DFT results

## SrTa4C4 in I4/m
PBEsol results
net magnetization: 0.00 Bohr magnetons per atom

## triclinic Ti15Sn4WO40 in No. 2
r2SCAN results
remark: the magnetic order is undecided
max. atomic moment: 0.46 Bohr magnetons
magnetization: 0.03 T
unsigned degree of spin polarisation at EF: 32 %

## PrNiIn in P-62m
r2SCAN results
calculated density: 8.00 g/cm³
decomposition energy ΔEd (compound minus competing phases): 4 meV per atom
density of states at the Fermi energy: 0.96 per eV per atom

## monoclinic Li2CuGaAl2Ge6N12 in No. 7
HSE06 results
calculated band-gap energy: 2.70 eV